Calculated properties

[HSE06 (partly with r2SCAN force constants) + T-matrix and Boltzmann transport] wurtzite BeO in P63mc, H on O's site, charge +1, no free-carrier scattering, 1e20 defects/cm³ (remark: the same calculation in r2SCAN missed its lab check on dopants that give free carriers; the defect's scattering is probably a little low): mean inverse phonon lifetime at 3 THz from defect-induced force-constant changes alone = 0.66 ns⁻¹, mean inverse phonon lifetime at 4 THz from defect-induced force-constant changes alone = 3.7 ns⁻¹, mean inverse phonon lifetime at 6 THz from defect-induced force-constant changes alone = 26 ns⁻¹, mean inverse phonon lifetime at 8 THz from defect-induced force-constant changes alone = 65 ns⁻¹, mean inverse phonon lifetime at 12 THz from defect-induced force-constant changes alone = 82 ns⁻¹, mean inverse phonon lifetime at 16 THz from defect-induced force-constant changes alone = 78 ns⁻¹
[r2SCAN+rVV10] α-AlF₃(011̄2) plus one AlF₃ unit, ligand transfer F* + SiCl2(CH3)2 → Cl* + SiFCl(CH3)2, which hands Cl to the added Al atom (originally bonded to 5 F), 1.92 nm² surface cell: ZPE(TS) − ZPE(adsorbed state) = -0.02 eV, zero-point energy correction to the transition-state energy, relative to the separated reactants = 0.01 eV, ZPE correction to the adsorption energy before reaction = 0.04 eV, change in zero-point energy from the separated reactants to the separated products = 0.00 eV
[harmonic transition-state theory on rev-vdW-DF2] surface step WOCl₄* + Si* ⟶ WOCl₃* + SiCl* on tetragonal WSi₂(112) terminated by Si (remark: this method missed its lab check on barriers; the surface itself rearranges; the saddle has no imaginary mode on a rigid slab; the barrier may be far too high, as the path may not begin at the reactant's lowest pose): log10 of the reverse rate constant in s⁻¹ at 300 °C, per site at unit coverages = 3.3
[ωB97M-V without VV10//ωB97X-D3(BJ)] gaseous LaMe3, name: trimethyllanthanum: molecular dipole moment = 4.98 D
[r2SCAN+rVV10] otherwise H-terminated 4H-SiC(0001̄) with bilayer steps, reaction SiH2(g) → SiH2* (addition to dangling bonds; the Si atom bridges the two sites) at an atom of a step's edge and the lower terrace's nearest (bare Si and bare C), 2.62 nm² surface cell: Si-Si bond length of the newly formed bond in the product = 2.48 Å, Si-C bond length of the newly formed bond in the product = 1.93 Å
[RPBE//rev-vdW-DF2] reaction Ti(CH3CH(CH2)CH3)Br3* → Ti(CH3C(CH2)CH3)Br3* + H* on Al-terminated γ-TiAl(110) (remark: further bonds break past the saddle): activation energy from the adsorbed reactant = 0.84 eV
[ωB97M-V/SMD//B3LYP-D4 with no outer waters] the aqueous conversion of [Co(SO4)2(H2O)4]²⁻ (octahedral, quartet, ligand bound by 2 sulfuryl O) to [Co(SO4)2(H2O)3]²⁻ (octahedral, quartet, ligand bound by 3 sulfuryl O), balanced by liquid water; ligand, in any protonation state: sulfate (remark: not checked against measurements): standard Gibbs energy change (ΔG°, 25 °C) = 1.6 kJ mol⁻¹
[r2SCAN+rVV10] ZrO₂:Sr (Pca2₁, 3.12% cation-site substitution, 1.56% of O sites vacant for charge balance), (001) film, 0% epitaxial strain, one Zr₃₁SrO₆₃ SQS supercell: calculated density = 5.961 g/cm3, effective IR-active phonon frequency = 300 1/cm
[ωB97M-V//ωB97X-D3(BJ)] gas-phase dissociation HfCpCl3⁻ → HfCpCl2⁻ + Cl (remark: not checked against measurements; a ground state's spin is unsure): dissociation energy D_0 = 5.04 eV
[PBEsol] In-doped wurtzite Al₀.₆₇Sc₀.₃₃N with In on 8.33% of cation sites, zero stress, single Al₂₈Sc₁₆In₄N₄₈ SQS, monodomain state (remark: not checked against measurements): piezoelectric coefficient e33 = 2.45 C m⁻², piezoelectric coefficient e31 = -0.72 C m⁻², piezoelectric coefficient e15 = -0.28 C m⁻², e31,f piezoelectric coefficient of a substrate-clamped film = -2.35 C m⁻²
[r2SCAN] InGaZnO₄ in a low-density amorphous state at 5.24 g/cm³, O atom (bonded to 2 Ga and 1 Zn; 3.94 Å from the defect) at an O vacancy (charge +2; the missing O was bonded to 2 Ga and 1 Zn; nearest metals Ga at 2.3 Å, Ga at 2.8 Å, Zn at 3.4 Å and In at 4.0 Å) (remark: such values missed their lab check; a learned potential made the glass): ¹⁷O quadrupolar coupling constant C_Q = 5.54 MHz, electric field gradient asymmetry parameter = 0.42
[transition-state theory on optB88-vdW//r2SCAN+rVV10] amorphous Al2O3 with 7.2 OH per nm², reaction O-H* + AlMe2(OiPr) → O-AlMe2* + iPrOH (AlMe2(OiPr) = isopropoxodimethylaluminium) at a full inhibitor layer of acetic acid (bound by AcOH + OH* → C2H3O2* + H2O; 5.4 per nm²), 1.11 nm² cell, gas at 10 Pa (remark: not checked against measurements; one patch of a glass that a learned potential made; the reference layer relaxed to a lower form; the slab has a lower form; with estimated vibrations): Arrhenius activation energy Ea with the adsorbed state as initial state, T = 250 °C = 2.53 eV, lg(k/s⁻¹) for the reaction starting from the adsorbed state, 250 °C = -11.3, log10 kr (reverse reaction, kr in s⁻¹) at 250 °C = 7.2, log10 of the reactive uptake coefficient at 250 °C = -20.2
[a collision-limit estimate on CCSD(T)//PBE0-D3(BJ)] the gas-phase reaction V(vinyl)4 → V(vinyl)3 + vinyl (remark: not checked against measurements): upper-bound log10 k(p→∞) at 200 °C, with k in s⁻¹ = -5.1, upper-bound log10 k(p→∞) at 300 °C, with k in s⁻¹ = -0.8, upper-bound log10 k(p→∞) at 400 °C, with k in s⁻¹ = 2.1
[r2SCAN + T-matrix and Boltzmann transport] MgO in Fm-3m, B on O's site, charge +3, B relaxed off the site, like an interstitial beside a vacancy, no free-carrier scattering, 1e20 defects/cm³ (remark: this method missed its lab check on dopants that give free carriers; the defect's scattering is probably a little low): κph at T = 200 K = 48.8 W m-1 K-1, κph at T = 400 K = 27.4 W m-1 K-1, κph at T = 600 K = 19.0 W m-1 K-1
[r2SCAN with HSE06 band edges] ordered Hf₀.₅Zr₀.₅O₂ in P1̄, Pb_Hf, alloy with ordered site occupancies (remark: such peaks were too low in GaN): peak emission energy Eem for hole capture at charge -2 (if radiative) = 2.09 eV
[B2GP-PLYP-D3(BJ)//ωB97X-D3(BJ)] the gas-phase dissociative ionization e⁻ + RuF3(OH) → RuF3 + OH⁺ + 2 e⁻ (remark: not checked against measurements; a ground state's spin is unsure): thermochemical threshold at 0 K = 15.68 eV